Task: estimate the HSE result for O vacancy close to the Si(110)/SiO2 interface (0.2 Å into the amorphous SiO2 from interface 1, at a site bonded to 2 Si) (remark: one site in one model; one charge is only metastable; this method missed its lab check; includes rebonding).
Answer: vertical level above valence band of Si (charge +1 to 0) 1.08 eV, relaxation energy after the vertical transition (charge +1 to 0) 2.70 eV and mass-weighted displacement ΔQ between the charge states (+1/0) 13.7 amu^½ Å

Q: What does HSE give for H interstitial close to the Si(001)/Si4O5N2 interface (5.5 Å into the Si from interface 1, bonded to 2 Si at charge +1, bonded to 1 Si at charge -1) (remark: one site in one model; a metastable level; this method missed its lab check)?
A: The vertical level above valence band of Si (charge +1 to 0) is 1.00 eV, the relaxation energy after the vertical transition (charge +1 to 0) is 0.10 eV, the vertical level above valence band of Si (charge 0 to +1) is 0.81 eV, the relaxation energy after the vertical transition (charge 0 to +1) is 0.10 eV and the mass-weighted displacement ΔQ between the charge states (+1/0) is 1.3 amu^½ Å.

Task: estimate the HSE result for a silicon dangling bond with two silicon back bonds and one oxygen back bond near the interface of aluminum-doped HfO2 on SiO2/Si(001) (0.6 Å into the Si from interface 1, the upper (001) face of Si against SiO2) (remark: one site in one model; one charge is only metastable; this method failed its lab check).
Answer: vertical level above valence band of Si (charge -1 to 0) 0.68 eV, relaxation energy after the vertical transition (charge -1 to 0) 0.52 eV and mass-weighted displacement ΔQ between the charge states (0/-1) 2.9 amu^½ Å

Task: estimate the HSE result for a Si DB with three Si nearest neighbours near the interface of Si(001)/SiO2/ZrO2 (0.6 Å into the Si from interface 1, the upper (001) face of Si against SiO2) (remark: one site in one model; this method failed its lab check).
Answer: vertical level above valence band of Si (charge 0 to -1) 1.11 eV, relaxation energy after the vertical transition (charge 0 to -1) 0.29 eV, vertical level above valence band of Si (charge -1 to 0) 0.41 eV, relaxation energy after the vertical transition (charge -1 to 0) 0.41 eV and mass-weighted displacement ΔQ between the charge states (0/-1) 2.9 amu^½ Å

Task: estimate the HSE result for a Si dangling bond (backed by three Si) near the interface of Al2O3/SiO2 on Si(001) (0.5 Å into the Si from interface 1, the upper (001) face of Si against SiO2) (remark: one site in one model; one charge is only metastable; this method failed its lab check).
Answer: vertical level above valence band of Si (charge +1 to 0) 0.16 eV, relaxation energy after the vertical transition (charge +1 to 0) 0.33 eV and mass-weighted displacement ΔQ between the charge states (+1/0) 2.9 amu^½ Å